Relaxed structures from a DFT study of the etch step (*O)SiF3 + HF(g) + HF(g) → *OH + HF(g) + SiF4(g) (HF breaking the last Si-O back bond, with a second HF as the proton's relay; once the site has reacted with 2 HF) on amorphous SiO2 with 4.1 F per nm²

They can include metastable forms, forms that only their symmetry keeps from distorting, and reference structures, such as a clean host or a free molecule. Many lattices were held, and may come from another functional. Learned potentials proposed many of the starting structures, and made any amorphous part.

A slab (10 F, 10 H, 54 O and 29 Si atoms), relaxed in r2SCAN+rVV10 with the first 34 atoms held:
103
Lattice="12.0481 0 0 -0.1842 12.0409 0 0 0 25" pbc="T T F"
H 6.495 8.504 6
H 1.397 2.37 6.221
H 5.891 4.253 6.189
H 11.44 11.547 6.235
O 0.269 11.591 6.618
O 0.771 2.226 6.933
O 8.161 3.645 7.092
H 10.633 4.226 7.212
Si 6.606 3.958 7.436
Si 6.571 8.685 7.449
Si 0.771 0.764 7.654
O 7.192 10.182 7.744
H 2.94 4.14 7.884
Si 9.444 3.98 8.027
O 5.941 2.668 8.148
O 7.549 7.546 8.092
O 5.076 8.57 8.086
O 2.237 0.405 8.21
O 6.488 5.182 8.481
O 9.145 0.083 8.704
O 11.695 0.874 8.784
O 9.067 5.368 8.81
O 3.884 10.753 8.875
O 9.703 2.679 8.951
Si 7.654 6.183 8.968
Si 7.948 10.878 9.001
Si 3.326 0.06 9.347
Si 10.2 1.178 9.301
Si 4.285 9.267 9.312
O 8.806 9.659 9.647
O 2.968 8.441 9.835
O 6.863 11.426 10.101
O 5.329 9.28 10.562
O 2.308 11.819 10.685
Si 2.951 4.266 9.354
O 2.966 5.863 9.511
O 4.486 1.147 9.636
Si 5.349 2.514 9.643
O 4.329 3.71 9.999
O 1.716 3.567 10.178
O 7.349 6.465 10.531
O 6.651 2.676 10.6
Si 2.862 7.026 10.597
O 10.238 1.045 10.906
Si 9.278 9.511 11.194
O 1.449 6.81 11.361
O 10.838 9.842 11.376
O 4.156 7.049 11.586
Si 1.235 3.257 11.709
Si 7.169 11.529 11.708
O 11.667 3.103 11.754
O 8.996 8.039 11.772
O 9.014 3.146 11.949
Si 4.988 8.415 11.927
Si 10.352 2.206 12.036
Si 7.504 2.541 11.966
Si 7.681 7.117 11.965
O 8.428 10.586 12.05
Si 2.036 0.278 12.144
O 7.732 0.967 12.184
O 1.927 1.893 12.258
O 0.35 11.76 12.292
F 4.578 2.073 12.362
O 6.427 7.993 12.516
O 1.638 4.527 12.652
Si 11.663 10.376 12.65
Si 1.217 6.086 12.796
O 6.012 11.111 12.768
O 4.032 9.267 12.91
O 8.007 5.997 13.077
O 0.649 9.208 13.051
O 6.675 3.165 13.212
O 2.771 11.619 13.281
O 11.732 6.164 13.351
O 10.43 1.467 13.472
F 4.309 4.314 13.503
Si 5.116 2.98 13.564
O 2.041 7.04 13.845
O 10.691 10.824 13.883
Si 3.438 10.321 13.99
Si 1.32 8.434 14.318
Si 6.141 11.042 14.396
Si 10.772 0.283 14.496
Si 8.394 5.992 14.638
F 4.735 2.076 14.79
F 7.069 9.825 14.78
Si 11.307 6.622 14.862
O 9.724 6.869 14.918
O 2.384 9.488 14.922
O 4.645 10.832 14.942
O 6.978 0.32 15.084
F 8.68 4.511 15.074
H 7.962 0.318 15.201
F 0.091 0.605 15.218
O 0.093 7.961 15.282
F 7.252 6.619 15.5
O 9.571 0.304 15.605
F 5.911 4.158 15.581
F 11.687 5.469 15.865
H 6.197 3.434 16.134
H 6.608 1.403 16.162
H 9.514 11.832 16.409
F 6.614 2.102 16.828

A slab (10 F, 10 H, 54 O and 29 Si atoms), relaxed in r2SCAN+rVV10 with the first 34 atoms held:
103
Lattice="12.0481 0 0 -0.1842 12.0409 0 0 0 25" pbc="T T F"
H 6.495 8.504 6
H 1.397 2.37 6.221
H 5.891 4.253 6.189
H 11.44 11.547 6.235
O 0.269 11.591 6.618
O 0.771 2.226 6.933
O 8.161 3.645 7.092
H 10.633 4.226 7.212
Si 6.606 3.958 7.436
Si 6.571 8.685 7.449
Si 0.771 0.764 7.654
O 7.192 10.182 7.744
H 2.94 4.14 7.884
Si 9.444 3.98 8.027
O 5.941 2.668 8.148
O 7.549 7.546 8.092
O 5.076 8.57 8.086
O 2.237 0.405 8.21
O 6.488 5.182 8.481
O 9.145 0.083 8.704
O 11.695 0.874 8.784
O 9.067 5.368 8.81
O 3.884 10.753 8.875
O 9.703 2.679 8.951
Si 7.654 6.183 8.968
Si 7.948 10.878 9.001
Si 3.326 0.06 9.347
Si 10.2 1.178 9.301
Si 4.285 9.267 9.312
O 8.806 9.659 9.647
O 2.968 8.441 9.835
O 6.863 11.426 10.101
O 5.329 9.28 10.562
O 2.308 11.819 10.685
Si 2.921 4.274 9.346
O 2.953 5.87 9.503
Si 5.33 2.528 9.648
O 4.483 1.148 9.658
O 4.283 3.699 9.999
O 1.675 3.586 10.16
O 7.344 6.493 10.521
Si 2.864 7.028 10.597
O 6.539 2.713 10.708
O 10.262 1.02 10.901
Si 9.283 9.536 11.194
O 1.449 6.812 11.361
O 10.844 9.877 11.362
O 4.164 7.044 11.578
Si 1.244 3.254 11.701
Si 7.163 11.544 11.709
O 9.035 3.135 11.838
O 11.69 3.061 11.789
O 9.009 8.061 11.773
Si 4.993 8.413 11.925
Si 10.348 2.186 12.029
Si 7.509 2.566 11.994
Si 7.693 7.14 11.952
Si 2.04 0.285 12.139
O 8.421 10.597 12.051
O 7.737 0.983 12.165
O 2.013 1.912 12.218
O 0.343 11.805 12.296
O 6.433 7.994 12.524
O 1.663 4.529 12.639
Si 11.666 10.408 12.641
Si 1.221 6.085 12.794
O 5.99 11.134 12.753
O 4.023 9.254 12.903
O 8.049 5.997 13.02
O 0.66 9.237 13.027
O 6.831 3.243 13.297
O 2.755 11.603 13.272
O 11.74 6.144 13.365
O 10.363 1.465 13.474
F 4.496 1.902 13.495
F 4.348 4.494 13.614
O 2.032 7.049 13.844
O 10.688 10.82 13.872
Si 3.434 10.312 13.981
H 7.324 3.095 14.123
Si 1.31 8.453 14.299
Si 4.221 3.151 14.392
Si 6.097 11.199 14.389
Si 10.657 0.265 14.502
F 9.333 4.306 14.472
Si 8.623 5.713 14.479
F 7.131 10.084 14.849
Si 11.336 6.618 14.879
O 9.735 6.793 14.944
O 2.38 9.487 14.918
O 4.625 10.833 14.932
O 6.734 0.565 15.007
F 2.772 3.029 14.966
H 7.686 0.666 15.204
F 11.975 0.638 15.287
O 0.071 7.995 15.256
O 9.393 0.171 15.521
F 7.452 5.697 15.518
F 5.172 3.159 15.648
F 11.776 5.509 15.905
H 9.063 11.343 15.913
F 7.76 2.844 15.986
H 6.857 2.696 16.164

A slab (10 F, 10 H, 54 O and 29 Si atoms), relaxed in r2SCAN+rVV10 with the first 34 atoms held:
103
Lattice="12.0481 0 0 -0.1842 12.0409 0 0 0 25" pbc="T T F"
H 6.495 8.504 6
H 1.397 2.37 6.221
H 5.891 4.253 6.189
H 11.44 11.547 6.235
O 0.269 11.591 6.618
O 0.771 2.226 6.933
O 8.161 3.645 7.092
H 10.633 4.226 7.212
Si 6.606 3.958 7.436
Si 6.571 8.685 7.449
Si 0.771 0.764 7.654
O 7.192 10.182 7.744
H 2.94 4.14 7.884
Si 9.444 3.98 8.027
O 5.941 2.668 8.148
O 7.549 7.546 8.092
O 5.076 8.57 8.086
O 2.237 0.405 8.21
O 6.488 5.182 8.481
O 9.145 0.083 8.704
O 11.695 0.874 8.784
O 9.067 5.368 8.81
O 3.884 10.753 8.875
O 9.703 2.679 8.951
Si 7.654 6.183 8.968
Si 7.948 10.878 9.001
Si 3.326 0.06 9.347
Si 10.2 1.178 9.301
Si 4.285 9.267 9.312
O 8.806 9.659 9.647
O 2.968 8.441 9.835
O 6.863 11.426 10.101
O 5.329 9.28 10.562
O 2.308 11.819 10.685
Si 2.942 4.266 9.351
O 2.94 5.865 9.491
Si 5.338 2.522 9.64
O 4.476 1.155 9.659
O 4.325 3.721 9.998
O 1.727 3.549 10.183
O 7.376 6.443 10.545
O 6.594 2.659 10.65
Si 2.858 7.02 10.59
O 10.265 1.026 10.901
Si 9.275 9.537 11.195
O 1.455 6.789 11.371
O 10.836 9.873 11.372
O 4.176 7.025 11.545
Si 1.286 3.23 11.727
Si 7.155 11.554 11.711
O 11.721 3.064 11.784
O 9.013 8.059 11.761
O 9.058 3.127 11.856
Si 4.991 8.395 11.912
Si 10.385 2.191 12.032
Si 7.538 2.567 11.958
Si 7.703 7.133 11.964
O 8.402 10.593 12.055
Si 2.063 0.251 12.159
O 7.73 0.99 12.214
O 1.995 1.866 12.252
O 0.381 11.73 12.343
O 6.44 8.007 12.492
O 1.709 4.506 12.657
Si 11.676 10.344 12.66
O 5.951 11.181 12.737
Si 1.24 6.054 12.807
O 4.009 9.218 12.887
O 8.067 6.093 13.146
O 0.636 9.153 13.053
F 4.276 3.009 13.164
O 6.841 3.332 13.193
O 2.82 11.587 13.273
O 11.765 6.1 13.393
O 10.427 1.414 13.45
F 5.23 5.321 13.599
Si 5.456 3.787 13.846
O 2.071 7.013 13.843
O 10.698 10.777 13.897
Si 3.445 10.262 13.984
Si 1.322 8.39 14.325
Si 5.958 11.481 14.349
Si 10.802 0.244 14.479
F 9.901 3.985 14.475
O 6.116 0.988 14.737
Si 8.289 6.384 14.716
Si 11.37 6.523 14.924
O 2.377 9.46 14.916
O 4.657 10.744 14.934
H 9.289 3.459 14.965
F 7.264 10.8 14.97
H 6.867 1.476 15.11
O 9.799 6.772 15.078
F 0.11 0.629 15.179
F 7.413 7.612 15.165
O 0.122 7.902 15.302
F 5.419 3.565 15.39
F 7.767 5.155 15.546
H 8.838 11.53 15.615
O 9.648 0.232 15.652
F 8.35 2.292 15.708
H 8.903 1.467 15.764
F 11.852 5.417 15.932

A slab (10 F, 10 H, 54 O and 29 Si atoms), relaxed in r2SCAN+rVV10 with the first 34 atoms held:
103
Lattice="12.0481 0 0 -0.1842 12.0409 0 0 0 25" pbc="T T F"
H 6.495 8.504 6
H 1.397 2.37 6.221
H 5.891 4.253 6.189
H 11.44 11.547 6.235
O 0.269 11.591 6.618
O 0.771 2.226 6.933
O 8.161 3.645 7.092
H 10.633 4.226 7.212
Si 6.606 3.958 7.436
Si 6.571 8.685 7.449
Si 0.771 0.764 7.654
O 7.192 10.182 7.744
H 2.94 4.14 7.884
Si 9.444 3.98 8.027
O 5.941 2.668 8.148
O 7.549 7.546 8.092
O 5.076 8.57 8.086
O 2.237 0.405 8.21
O 6.488 5.182 8.481
O 9.145 0.083 8.704
O 11.695 0.874 8.784
O 9.067 5.368 8.81
O 3.884 10.753 8.875
O 9.703 2.679 8.951
Si 7.654 6.183 8.968
Si 7.948 10.878 9.001
Si 3.326 0.06 9.347
Si 10.2 1.178 9.301
Si 4.285 9.267 9.312
O 8.806 9.659 9.647
O 2.968 8.441 9.835
O 6.863 11.426 10.101
O 5.329 9.28 10.562
O 2.308 11.819 10.685
Si 2.946 4.271 9.352
O 2.968 5.869 9.495
Si 5.341 2.517 9.64
O 4.482 1.148 9.657
O 4.317 3.705 10.008
O 1.712 3.582 10.18
O 7.339 6.478 10.524
O 6.603 2.66 10.643
Si 2.868 7.023 10.592
O 10.264 1.036 10.905
Si 9.26 9.529 11.201
O 1.461 6.793 11.367
O 10.815 9.877 11.377
O 4.173 7.041 11.564
Si 1.271 3.25 11.72
Si 7.148 11.556 11.711
O 11.705 3.09 11.779
O 8.999 8.047 11.774
O 9.056 3.144 11.89
Si 4.992 8.408 11.925
Si 10.383 2.193 12.041
Si 7.537 2.564 11.96
Si 7.685 7.126 11.953
Si 2.045 0.268 12.148
O 8.368 10.566 12.062
O 7.759 0.989 12.181
O 1.984 1.885 12.228
O 0.357 11.764 12.305
O 6.432 7.988 12.53
O 1.699 4.517 12.666
Si 11.644 10.393 12.659
O 5.941 11.217 12.745
Si 1.242 6.07 12.805
O 4.021 9.245 12.899
O 8.043 5.975 13.025
O 0.618 9.205 13.051
O 6.805 3.323 13.178
O 2.791 11.603 13.27
F 4.331 2.524 13.358
O 11.755 6.12 13.374
O 10.441 1.472 13.482
F 4.87 4.989 13.497
O 2.04 7.046 13.849
Si 5.388 3.557 13.883
O 10.66 10.838 13.873
Si 3.438 10.296 13.986
Si 1.304 8.438 14.313
Si 5.981 11.469 14.366
Si 10.772 0.291 14.529
Si 8.55 5.781 14.523
O 6.294 0.969 14.739
F 9.135 4.313 14.684
Si 11.33 6.604 14.877
O 9.728 6.806 14.92
O 2.371 9.484 14.915
O 4.638 10.792 14.939
F 7.224 10.666 14.968
F 0.125 0.575 15.186
O 0.081 7.958 15.282
F 5.499 3.52 15.439
H 6.867 1.329 15.453
F 7.356 5.913 15.523
H 8.847 11.46 15.581
O 9.606 0.194 15.665
H 10.186 3.349 15.811
F 11.695 5.465 15.903
H 8.751 1.386 16.244
F 10.72 2.669 16.151
F 8.001 1.961 16.446

A slab (10 F, 10 H, 54 O and 29 Si atoms), relaxed in r2SCAN+rVV10 with the first 34 atoms held:
103
Lattice="12.0481 0 0 -0.1842 12.0409 0 0 0 25" pbc="T T F"
H 6.495 8.504 6
H 1.397 2.37 6.221
H 5.891 4.253 6.189
H 11.44 11.547 6.235
O 0.269 11.591 6.618
O 0.771 2.226 6.933
O 8.161 3.645 7.092
H 10.633 4.226 7.212
Si 6.606 3.958 7.436
Si 6.571 8.685 7.449
Si 0.771 0.764 7.654
O 7.192 10.182 7.744
H 2.94 4.14 7.884
Si 9.444 3.98 8.027
O 5.941 2.668 8.148
O 7.549 7.546 8.092
O 5.076 8.57 8.086
O 2.237 0.405 8.21
O 6.488 5.182 8.481
O 9.145 0.083 8.704
O 11.695 0.874 8.784
O 9.067 5.368 8.81
O 3.884 10.753 8.875
O 9.703 2.679 8.951
Si 7.654 6.183 8.968
Si 7.948 10.878 9.001
Si 3.326 0.06 9.347
Si 10.2 1.178 9.301
Si 4.285 9.267 9.312
O 8.806 9.659 9.647
O 2.968 8.441 9.835
O 6.863 11.426 10.101
O 5.329 9.28 10.562
O 2.308 11.819 10.685
Si 2.952 4.265 9.356
O 2.983 5.863 9.519
O 4.488 1.14 9.643
Si 5.349 2.506 9.641
O 4.317 3.689 10.001
O 1.707 3.59 10.184
O 7.354 6.463 10.537
O 6.627 2.665 10.62
Si 2.875 7.029 10.598
O 10.241 1.037 10.905
Si 9.279 9.517 11.193
O 1.452 6.824 11.355
O 10.84 9.856 11.364
O 4.155 7.058 11.604
Si 1.233 3.256 11.711
Si 7.164 11.528 11.71
O 11.671 3.082 11.752
O 9.003 8.041 11.768
O 9.019 3.145 11.93
Si 4.988 8.434 11.934
Si 10.348 2.195 12.039
Si 7.508 2.54 11.972
Si 7.68 7.131 11.968
O 8.425 10.584 12.049
Si 2.036 0.286 12.143
O 7.746 0.965 12.178
O 1.968 1.909 12.246
O 0.341 11.786 12.284
O 6.432 8.02 12.516
Si 11.649 10.406 12.642
F 4.714 1.754 12.68
O 1.592 4.537 12.667
Si 1.177 6.092 12.769
O 5.998 11.101 12.752
O 3.99 9.279 12.879
F 4.276 4.197 12.962
O 0.633 9.226 13.048
O 7.991 6.041 13.116
O 6.705 3.203 13.208
O 11.71 6.228 13.334
O 2.735 11.611 13.292
O 10.423 1.477 13.48
Si 5.144 3.024 13.553
O 2.026 7.047 13.844
O 10.673 10.824 13.872
Si 3.432 10.324 13.985
H 3.499 6.919 14.323
Si 1.287 8.473 14.323
Si 6.088 11.247 14.386
Si 10.632 0.263 14.513
Si 8.319 6.138 14.689
F 4.388 6.995 14.693
H 5.223 5.733 14.844
O 6.656 0.67 14.907
F 5.79 4.966 14.901
Si 11.284 6.646 14.858
O 9.718 6.922 14.922
O 2.386 9.477 14.923
F 7.169 10.205 14.91
O 4.632 10.828 14.929
F 4.683 2.678 15
H 7.593 0.827 15.115
F 8.476 4.697 15.281
O 0.09 7.969 15.293
F 11.92 0.61 15.355
O 9.326 0.197 15.471
F 7.268 6.999 15.47
F 11.675 5.469 15.825
H 8.883 11.356 15.765

A slab (10 F, 10 H, 54 O and 29 Si atoms), relaxed in r2SCAN+rVV10 with the first 34 atoms held:
103
Lattice="12.0481 0 0 -0.1842 12.0409 0 0 0 25" pbc="T T F"
H 6.495 8.504 6
H 1.397 2.37 6.221
H 5.891 4.253 6.189
H 11.44 11.547 6.235
O 0.269 11.591 6.618
O 0.771 2.226 6.933
O 8.161 3.645 7.092
H 10.633 4.226 7.212
Si 6.606 3.958 7.436
Si 6.571 8.685 7.449
Si 0.771 0.764 7.654
O 7.192 10.182 7.744
H 2.94 4.14 7.884
Si 9.444 3.98 8.027
O 5.941 2.668 8.148
O 7.549 7.546 8.092
O 5.076 8.57 8.086
O 2.237 0.405 8.21
O 6.488 5.182 8.481
O 9.145 0.083 8.704
O 11.695 0.874 8.784
O 9.067 5.368 8.81
O 3.884 10.753 8.875
O 9.703 2.679 8.951
Si 7.654 6.183 8.968
Si 7.948 10.878 9.001
Si 3.326 0.06 9.347
Si 10.2 1.178 9.301
Si 4.285 9.267 9.312
O 8.806 9.659 9.647
O 2.968 8.441 9.835
O 6.863 11.426 10.101
O 5.329 9.28 10.562
O 2.308 11.819 10.685
Si 2.942 4.274 9.351
O 2.977 5.87 9.499
Si 5.335 2.518 9.637
O 4.483 1.146 9.657
O 4.308 3.699 10.007
O 1.703 3.587 10.173
O 7.349 6.488 10.522
O 6.587 2.667 10.648
Si 2.869 7.025 10.595
O 10.253 1.034 10.903
Si 9.276 9.533 11.198
O 1.455 6.797 11.354
O 10.83 9.892 11.377
O 4.167 7.045 11.577
Si 1.266 3.256 11.715
Si 7.16 11.549 11.709
O 11.703 3.078 11.772
O 9.007 8.058 11.778
O 9.038 3.147 11.85
Si 4.998 8.409 11.928
Si 10.367 2.204 12.026
Si 7.528 2.563 11.956
Si 7.7 7.124 11.96
Si 2.044 0.281 12.145
O 8.409 10.596 12.052
O 7.724 0.988 12.199
O 2.01 1.903 12.228
O 0.347 11.802 12.309
O 6.437 7.981 12.526
O 1.676 4.526 12.659
Si 11.647 10.42 12.662
Si 1.223 6.081 12.793
O 5.981 11.151 12.753
O 4.038 9.251 12.916
O 8.057 5.963 13.01
O 0.624 9.238 13.053
O 6.799 3.283 13.207
O 11.735 6.138 13.345
O 2.767 11.596 13.27
F 4.561 2.019 13.44
F 4.556 4.567 13.39
O 10.398 1.486 13.466
O 2.023 7.055 13.838
Si 5.35 3.309 13.882
O 10.663 10.854 13.883
Si 3.424 10.3 13.99
Si 1.286 8.443 14.312
Si 6.085 11.177 14.385
Si 10.651 0.3 14.514
F 9.26 4.223 14.499
Si 8.597 5.647 14.486
F 7.132 10.083 14.831
Si 11.327 6.575 14.87
O 2.364 9.481 14.92
O 4.62 10.828 14.942
O 6.723 0.559 15.026
O 9.725 6.712 14.953
H 7.696 0.675 15.144
F 11.957 0.627 15.336
O 0.049 7.959 15.26
F 5.427 3.35 15.437
O 9.353 0.292 15.493
F 7.389 5.685 15.479
F 11.805 5.452 15.863
H 9.178 11.74 16.252
H 6.173 1.052 16.493
F 8.085 2.927 16.787
H 7.325 2.524 17.165
F 6.107 1.382 17.386

A slab (5 F, 9 H, 54 O and 28 Si atoms), relaxed in r2SCAN+rVV10 with the first 34 atoms held:
96
Lattice="12.0481 0 0 -0.1842 12.0409 0 0 0 25" pbc="T T F"
H 6.495 8.504 6
H 1.397 2.37 6.221
H 5.891 4.253 6.189
H 11.44 11.547 6.235
O 0.269 11.591 6.618
O 0.771 2.226 6.933
O 8.161 3.645 7.092
H 10.633 4.226 7.212
Si 6.606 3.958 7.436
Si 6.571 8.685 7.449
Si 0.771 0.764 7.654
O 7.192 10.182 7.744
H 2.94 4.14 7.884
Si 9.444 3.98 8.027
O 5.941 2.668 8.148
O 7.549 7.546 8.092
O 5.076 8.57 8.086
O 2.237 0.405 8.21
O 6.488 5.182 8.481
O 9.145 0.083 8.704
O 11.695 0.874 8.784
O 9.067 5.368 8.81
O 3.884 10.753 8.875
O 9.703 2.679 8.951
Si 7.654 6.183 8.968
Si 7.948 10.878 9.001
Si 3.326 0.06 9.347
Si 10.2 1.178 9.301
Si 4.285 9.267 9.312
O 8.806 9.659 9.647
O 2.968 8.441 9.835
O 6.863 11.426 10.101
O 5.329 9.28 10.562
O 2.308 11.819 10.685
Si 2.94 4.273 9.352
O 2.982 5.87 9.507
Si 5.339 2.519 9.638
O 4.486 1.146 9.659
O 4.308 3.7 10.008
O 1.702 3.592 10.177
O 7.334 6.473 10.525
O 6.597 2.685 10.642
Si 2.863 7.029 10.598
O 10.262 1.051 10.903
Si 9.265 9.515 11.204
O 1.445 6.805 11.35
O 10.806 9.904 11.401
O 4.156 7.052 11.594
Si 1.27 3.263 11.722
Si 7.151 11.529 11.708
O 11.708 3.088 11.788
O 9.011 8.024 11.766
O 9.026 3.15 11.883
Si 4.991 8.422 11.933
Si 10.367 2.206 12.047
Si 7.523 2.528 11.958
Si 7.686 7.12 11.956
Si 2.037 0.287 12.142
O 8.352 10.528 12.067
O 7.779 0.96 12.153
O 2.037 1.916 12.23
O 0.341 11.816 12.298
O 6.431 7.986 12.523
O 1.701 4.541 12.657
Si 11.616 10.456 12.688
O 5.944 11.203 12.743
Si 1.223 6.093 12.793
O 4.042 9.269 12.922
O 7.99 5.95 13.029
O 0.604 9.271 13.068
H 6.175 3.825 13.245
O 6.698 3.019 13.277
O 2.776 11.623 13.267
O 11.74 6.128 13.357
O 10.405 1.5 13.482
O 2.021 7.081 13.827
O 10.635 10.898 13.894
Si 3.432 10.327 13.995
Si 1.283 8.471 14.31
Si 6.077 11.27 14.38
H 6.598 1.481 14.513
Si 8.537 5.734 14.526
Si 10.651 0.335 14.585
F 9.083 4.265 14.653
O 6.815 0.638 14.942
Si 11.32 6.598 14.869
O 9.717 6.762 14.909
O 2.371 9.498 14.917
F 7.123 10.202 14.869
O 4.62 10.873 14.941
F -0.009 0.648 15.275
O 0.059 7.966 15.263
H 8.593 0.504 15.497
F 7.342 5.901 15.526
O 9.525 0.335 15.711
F 11.741 5.475 15.887

A slab (10 F, 10 H, 54 O and 29 Si atoms), relaxed in r2SCAN+rVV10 with the first 34 atoms held:
103
Lattice="12.0481 0 0 -0.1842 12.0409 0 0 0 25" pbc="T T F"
H 6.495 8.504 6
H 1.397 2.37 6.221
H 5.891 4.253 6.189
H 11.44 11.547 6.235
O 0.269 11.591 6.618
O 0.771 2.226 6.933
O 8.161 3.645 7.092
H 10.633 4.226 7.212
Si 6.606 3.958 7.436
Si 6.571 8.685 7.449
Si 0.771 0.764 7.654
O 7.192 10.182 7.744
H 2.94 4.14 7.884
Si 9.444 3.98 8.027
O 5.941 2.668 8.148
O 7.549 7.546 8.092
O 5.076 8.57 8.086
O 2.237 0.405 8.21
O 6.488 5.182 8.481
O 9.145 0.083 8.704
O 11.695 0.874 8.784
O 9.067 5.368 8.81
O 3.884 10.753 8.875
O 9.703 2.679 8.951
Si 7.654 6.183 8.968
Si 7.948 10.878 9.001
Si 3.326 0.06 9.347
Si 10.2 1.178 9.301
Si 4.285 9.267 9.312
O 8.806 9.659 9.647
O 2.968 8.441 9.835
O 6.863 11.426 10.101
O 5.329 9.28 10.562
O 2.308 11.819 10.685
Si 2.946 4.272 9.351
O 2.972 5.869 9.499
Si 5.339 2.517 9.637
O 4.482 1.147 9.657
O 4.315 3.703 10.008
O 1.711 3.58 10.173
O 7.348 6.481 10.523
O 6.599 2.659 10.641
Si 2.864 7.025 10.594
O 10.25 1.04 10.904
Si 9.275 9.533 11.2
O 1.451 6.799 11.356
O 10.825 9.897 11.393
O 4.163 7.042 11.577
Si 1.275 3.254 11.716
Si 7.155 11.543 11.708
O 11.709 3.082 11.768
O 9.005 8.055 11.774
O 9.035 3.145 11.878
Si 4.994 8.407 11.927
Si 10.373 2.207 12.03
Si 7.523 2.554 11.96
Si 7.696 7.124 11.957
Si 2.046 0.279 12.147
O 8.401 10.588 12.054
O 7.722 0.98 12.203
O 2.024 1.903 12.232
O 0.349 11.802 12.314
O 6.433 7.978 12.522
O 1.692 4.527 12.655
Si 11.635 10.432 12.682
O 5.972 11.14 12.743
Si 1.228 6.079 12.796
O 4.035 9.246 12.918
O 8.052 5.97 13.019
O 0.606 9.243 13.077
O 6.763 3.262 13.196
O 2.77 11.593 13.27
O 11.742 6.122 13.356
O 10.426 1.496 13.468
F 4.575 1.978 13.747
O 2.026 7.06 13.835
F 4.604 4.518 13.864
O 10.654 10.878 13.899
Si 3.424 10.298 13.993
Si 5.456 3.228 14.113
Si 1.286 8.441 14.321
Si 6.095 11.115 14.374
Si 10.659 0.322 14.543
Si 8.534 5.732 14.528
F 9.051 4.253 14.677
F 7.091 9.962 14.779
Si 11.329 6.568 14.878
O 9.729 6.731 14.949
O 2.366 9.479 14.925
O 4.622 10.822 14.943
O 6.817 0.46 15.032
H 7.813 0.53 15.099
F 11.979 0.643 15.346
O 0.064 7.939 15.278
O 9.369 0.367 15.512
F 7.316 5.92 15.495
F 5.837 3.173 15.627
F 11.767 5.431 15.873
H 9.15 12.025 16.417
H 6.481 0.721 16.561
F 6.502 0.738 17.526
H 7.836 0.027 17.891
F 8.511 11.645 17.897

A slab (8 F, 8 H, 54 O and 29 Si atoms), relaxed in r2SCAN+rVV10 with the first 34 atoms held:
99
Lattice="12.0481 0 0 -0.1842 12.0409 0 0 0 25" pbc="T T F"
H 6.495 8.504 6
H 1.397 2.37 6.221
H 5.891 4.253 6.189
H 11.44 11.547 6.235
O 0.269 11.591 6.618
O 0.771 2.226 6.933
O 8.161 3.645 7.092
H 10.633 4.226 7.212
Si 6.606 3.958 7.436
Si 6.571 8.685 7.449
Si 0.771 0.764 7.654
O 7.192 10.182 7.744
H 2.94 4.14 7.884
Si 9.444 3.98 8.027
O 5.941 2.668 8.148
O 7.549 7.546 8.092
O 5.076 8.57 8.086
O 2.237 0.405 8.21
O 6.488 5.182 8.481
O 9.145 0.083 8.704
O 11.695 0.874 8.784
O 9.067 5.368 8.81
O 3.884 10.753 8.875
O 9.703 2.679 8.951
Si 7.654 6.183 8.968
Si 7.948 10.878 9.001
Si 3.326 0.06 9.347
Si 10.2 1.178 9.301
Si 4.285 9.267 9.312
O 8.806 9.659 9.647
O 2.968 8.441 9.835
O 6.863 11.426 10.101
O 5.329 9.28 10.562
O 2.308 11.819 10.685
Si 2.937 4.273 9.352
O 2.974 5.87 9.503
Si 5.335 2.519 9.638
O 4.484 1.146 9.657
O 4.303 3.697 10.008
O 1.696 3.591 10.177
O 7.349 6.485 10.524
O 6.59 2.675 10.645
Si 2.871 7.026 10.598
O 10.256 1.041 10.905
Si 9.278 9.533 11.197
O 1.459 6.8 11.364
O 10.834 9.885 11.372
O 4.169 7.048 11.58
Si 1.265 3.257 11.72
Si 7.157 11.545 11.709
O 11.702 3.078 11.793
O 9.009 8.056 11.776
O 9.034 3.151 11.878
Si 4.998 8.415 11.931
Si 10.362 2.202 12.038
Si 7.521 2.559 11.961
Si 7.697 7.129 11.957
Si 2.045 0.283 12.144
O 8.407 10.59 12.052
O 7.737 0.985 12.175
O 2.014 1.905 12.225
O 0.348 11.802 12.308
O 6.439 7.988 12.527
O 1.687 4.525 12.664
Si 11.656 10.414 12.654
O 5.976 11.156 12.75
Si 1.235 6.08 12.802
O 4.037 9.254 12.917
O 8.051 5.976 13.021
O 0.641 9.237 13.043
O 6.776 3.263 13.206
O 2.771 11.603 13.267
O 11.748 6.131 13.363
O 10.389 1.479 13.478
F 4.489 2.096 13.648
F 4.63 4.626 13.629
O 2.033 7.057 13.846
O 10.672 10.835 13.88
Si 5.403 3.318 14.025
Si 3.439 10.314 13.99
Si 1.304 8.453 14.308
Si 6.076 11.278 14.386
Si 10.634 0.276 14.514
Si 8.561 5.73 14.517
F 9.127 4.267 14.643
O 6.675 0.69 14.928
Si 11.334 6.599 14.875
O 9.732 6.76 14.941
O 2.378 9.49 14.92
F 7.153 10.221 14.886
O 4.627 10.851 14.938
H 7.616 0.802 15.158
F 11.934 0.639 15.334
O 0.065 7.977 15.261
O 9.342 0.204 15.497
F 7.358 5.875 15.51
F 5.653 3.368 15.563
H 8.939 11.365 15.828
F 11.769 5.484 15.898
